DFT results

compound  space group  system  theory  remark  result
PdNiF6  R-3  (11-20) face, 7.4 Å film  DFT (PBEsol)  -  largest local magnetic moment (spin contribution) 1.565 μ_B
chalcopyrite CdSnP2  I-42d  titanium dopant on a tin site (TiSn), 1 in 8  hybrid DFT (HSE06)  -  lattice constant a 5.920 Å; c lattice constant 11.52 Å; average distance from the dopant site to its 4 nearest neighbors 2.392 Å; relative change in mean atomic volume -1.042 %
TiSi3C4  Cm  (010) face, 7.8 Å film  DFT (PBEsol)  -  CBM depth below vacuum 3.85 eV
Hf4SiN3  P6_3/mmc  neutral helium interstitial (He_i), 64-atom cell, from the pure elements  DFT (PBEsol)  -  formation energy 3.01 eV
ordered WS0.5Te1.5  Pm  antimony dopant on a tungsten site (SbW) (site 2 of 4), 25% Sb  optB88-vdW  -  density of states within about 0.4 eV of the Fermi energy 0.461 states/eV per atom
Nb6Mo  C2/m  (100) face, 10.2 Å film  DFT (PBEsol)  -  surface energy 2.62 J/m^2
Hf3IrAu2Al3  P-62m  -  DFT (PBEsol)  -  C33 237.5 GPa; C44 102.8 GPa; Voigt-Reuss-Hill Poisson ratio ν_VRH 0.300; vL (polycrystal) 4.544 km/s; transverse sound velocity vt of the polycrystalline aggregate 2.430 km/s; θD from the mean sound velocity 311.1 K
Hf2TaSe6  -  neutral antisite hafnium on the tantalum sublattice (HfTa) in a sheet, 36-atom cell  hybrid DFT (HSE06)  -  density of states within about 0.4 eV of the Fermi energy 0.280 states/eV per atom
AlNbO4  P2/c  -  hybrid DFT (HSE06)  -  lattice constant a 4.529 Å; b lattice parameter 5.441 Å; c lattice constant 4.855 Å; crystal density 5.108 g/cm³; nearest-neighbor distance averaged over all atoms 1.887 Å; cell angle beta (conventional cell) 91.66 degrees
β-Si3N4  -  niobium dopant on a silicon site (NbSi), 8.33% Nb  DFT (r2SCAN)  -  lattice constant a 7.646 Å; c lattice constant 2.960 Å; average distance from the dopant site to its 4 nearest neighbors 1.966 Å; relative change in mean atomic volume 3.891 %
ordered Ga0.6Al0.4P  Imm2  (100) face, 7.7 Å film  DFT-LDA  doubtful: it includes the strain energy of another functional's geometry  surface energy 1.08 J/m^2
Fe3Si  P6_3/mmc  (0001) face, 6.1 Å film  DFT (r2SCAN)  -  density of states within about 0.2 eV of the Fermi energy 0.643 states/eV per atom; spin polarization ratio near the Fermi energy -55.19 %; largest local magnetic moment (spin contribution) 2.815 μ_B
TiPd4  I4/m  neutral Ti vacancy, 30-atom cell, Pd-rich  DFT (PBEsol)  -  formation energy 1.03 eV
TiVSn2S8  C2/m  neutral interstitial vanadium, 24-atom cell, from the pure elements  SevenNet-0 (machine-learned potential)  -  formation energy -0.88 eV
In4SnTe5  I4/mmm  (100) face, 6.6 Å film  DFT (PBEsol)  -  vacuum work function 4.48 eV
ordered Re3Fe3Al1.5Ga0.5  Fmm2  -  PBEsol+DMFT  -  max. long-lived d moment (PM state) 2.152 μ_B; maximum instantaneous local moment of a d shell 2.514 μ_B
alpha-Zn3P2  P42/nmc  Ru substituting for Zn (site 3 of 3), 1 in 24  DFT (r2SCAN)  -  lattice constant a 8.016 Å; c lattice constant 11.23 Å; average distance from the dopant site to its 3 nearest neighbors 2.335 Å; relative change in mean atomic volume -1.328 %
MgV2Ir3  P4/mmm  (101) surface, 8.2 Å film  DFT (r2SCAN)  -  surface energy 2.51 J/m^2
Ba2In2O5  Pmm2  cadmium dopant on an indium site (CdIn) (6-fold site), 25% Cd  WC  -  computed HOMO-LUMO gap 0.000 eV
SrLaAgIn  -  slab cut parallel to the (110) plane, about 8 Å thick, with Zn for the outermost In  hybrid DFT (HSE06)  -  computed band-gap energy 0.00 eV
Mg2LaPt  Cmcm  (010) surface, 10.3 Å film  DFT (r2SCAN)  -  computed band-gap energy 0.00 eV
SrPdIn4  P21/m  Ni substituting for Pd, 1 in 4  SOGGA  doubtful: it includes the strain energy of another functional's geometry  substitutional energy 0.80 eV
PbCdZn6Se8  P-42m  -  DFT (PBEsol)  -  computed widest band gap in the vicinity of the Fermi level 0.210 eV; computed HOMO-LUMO gap 0.210 eV
TiTaNbRh  P4mm  (110) face, 4.5 Å film  DFT (r2SCAN)  -  nearest-neighbor distance averaged over all atoms 2.579 Å; distance between the top and bottom atomic planes of the slab 2.212 Å; closest atom–atom distance 2.527 Å